Simulation summary

[transition-state theory on optB88-vdW//r2SCAN+rVV10] amorphous HfO₂ film surface with an areal OH density of 6.7/nm², H2O adsorbed on a full inhibitor layer of 1-octanethiol (bound by OctSH + OH* → C8H17S* + H2O; 4.2 per nm²), 1.19 nm² cell, gas at 10 Pa (remark: r2SCAN+rVV10 missed its lab check on layers' densities and losses; one patch of a glass that a learned potential made): log10 of the equilibrium fractional coverage by the intact molecule at 250 °C, ignoring reactions = -2.7